1. HfMoSn (I4mm, No. 107): OFR2 formation enthalpy -0.19 eV/atom
2. magnesium boron nitride (P4/mmm, No. 123), under biaxial strain of -2% in the (001) plane: PBEsol on HSE06 bands with spin–orbit coupling directionally averaged electron mobility at 300 K 200.6 cm²/(V s), average electron mobility in the strained plane at 300 K 243.5 cm²/(V s), electron mobility perpendicular to the strained plane at 300 K 114.6 cm²/(V s)
3. Ag2GaBSeS3 (P1, No. 1): PET-OMAD-S (machine-learned potential) polycrystalline shear wave velocity 2.086 km/s, Debye characteristic temperature from elastic data 262.2 K
4. GaAlBP3 (Imm2, No. 44): PET-MAD-S 1.6 (machine-learned potential) arithmetic mean of the Voigt and Reuss shear moduli 68.57 GPa, VRH Young's modulus 167.8 GPa, VRH Poisson's ratio 0.224, HV (empirical estimate) 10.35 GPa, aggregate compressional wave velocity VP 7.740 km/s, polycrystalline shear wave velocity 4.617 km/s
5. RuCu2Al3 (P-3m1, No. 164): PET-MAD-S 1.6 (machine-learned potential) (remark: without LO-TO splitting) highest optical phonon frequency at Γ 332 cm^-1
6. TiZr2Al (I4/mmm, No. 139), in the ScZr2Al lattice: r2SCAN+SOC calculated energy band gap 0.00 eV
7. MgPt5P (P4/mmm, No. 123): GGA-PBEsol electronic density of states near the Fermi level (within about 0.2 eV) 0.408 states/eV per atom
8. Ag2SnSeTe2 (Cmc2_1, No. 36): PET-OMat-S (machine-learned potential) (remark: without LO-TO splitting) highest optical phonon frequency at Γ 184 cm^-1
9. LuScSi2O7 (C2, No. 5): r²SCAN static relative permittivity 9.3
10. Cu2CrS4 (P-42m, No. 111), ε_biax = +2% in the (001) plane, all other strains zero: LDA (remark: without LO-TO splitting) highest optical phonon frequency at Γ 488 cm^-1
11. Cu2GaBS4 (I-4, No. 82): HSE06 calculated energy band gap 3.12 eV
12. AgBi3S6 (P-1, No. 2), uniaxial [010] strain of -0.8%: PET-OMat-S (machine-learned potential) E_strain 0.354 meV/atom, uniaxial stress (+ tensile, − compressive) -0.534 GPa
13. RbNaCdO2 (C2/m, No. 12): GGA-PBEsol (remark: doubtful) average high-frequency dielectric constant 4.080, n∞ (orientational average) 2.020
14. MnRuCoAl (F-43m, No. 216): HSE06 (remark: doubtful) arithmetic mean of the Voigt and Reuss shear moduli 71.18 GPa, VRH Young's modulus 180.8 GPa, C11 196.6 GPa, C12 98.26 GPa, C44 91.24 GPa, VRH Poisson's ratio 0.270
15. ordered Ba0.375Sr0.625Si2 (Pm, No. 6): GGA-PBEsol aggregate compressional wave velocity VP 4.176 km/s, polycrystalline shear wave velocity 2.361 km/s, Debye characteristic temperature from elastic data 263.9 K
16. Mg6TiO8 (Fm-3m, No. 225): rigid-ion Morse (force field) arithmetic mean of the Voigt and Reuss shear moduli 82.26 GPa, VRH Young's modulus 206.5 GPa, C11 229.0 GPa, C12 96.32 GPa, C44 95.00 GPa, VRH Poisson's ratio 0.255
17. ordered In0.5Ga0.5AsO4 (P-1, No. 2), in the InGaSb2O8 lattice: TPSSh calculated energy band gap 0.76 eV
18. PbSc2S4 (R-3m, No. 166): rVV10 wavenumber of the lowest-lying optical phonon at the Brillouin zone centre (negative if imaginary) 60.11 cm^-1
19. CuGaSSe (I2_12_12_1, No. 24): GGA-PBEsol volume 19.8 Å³ per atom
20. TiAlO3 (R-3, No. 148), under biaxial strain of +0.5% in the (0001) plane: GGA-PBEsol wavenumber of the lowest-lying optical phonon at the Brillouin zone centre (negative if imaginary) 56.78 cm^-1
21. infinite-layer CaCuO2, under biaxial strain of +3% in the (100) plane: SOGGA electronic density of states near the Fermi level (within about 0.2 eV) 0.179 states/eV per atom, average Fermi velocity 6.630 10⁵ m/s, E_strain 13.32 meV/atom, average of the two in-plane principal stresses (tension taken as positive) 6.140 GPa
22. beta-niobium monohydride: r²SCAN bulk modulus 188 GPa
23. SrOs2O6 (P-31m, No. 162), under biaxial strain of +0.5% in the (0001) plane: GGA-PBEsol wavenumber of the lowest-lying optical phonon at the Brillouin zone centre (negative if imaginary) 103.5 cm^-1
24. K2TiWN4 (I-4, No. 82): GGA-PBEsol C33 76.37 GPa, C44 25.34 GPa, VRH Poisson's ratio 0.296, aggregate compressional wave velocity VP 4.646 km/s, polycrystalline shear wave velocity 2.503 km/s, Debye characteristic temperature from elastic data 322.5 K